Within GGA-PBEsol, the (110) surface of TaVRu2 (space group P4/mmm) (4.1 Å film) is found to have a mean distance to the nearest neighbour of 2.516 Å, a distance between the film's outermost nuclei of 2.103 Å and a shortest distance between two atoms of 2.476 Å. A (100) slab of Ga3Al2P2As3 (space group Imm2, no. 44) (4.0 Å thick film) was studied in GGA-PBE, where its mean distance to the nearest neighbour equals 2.353 Å, its distance between the film's outermost nuclei equals 2.847 Å and its shortest distance between two atoms equals 2.307 Å.